r2SCAN predicts that Fe2Sn3Sb [Fmm2] has a volume of 19.8 Å³ per atom. r2SCAN predicts that orthorhombic YTcRu [#46] has a volume of 18.1 Å³ per atom. r2SCANh gives LiNbO3-type ZnTiO3 [R3c] a volume of 10.2 Å³ per atom. r2SCAN+rVV10 predicts that RbAsCl6 [F-43m] has a volume of 28.9 Å³ per atom.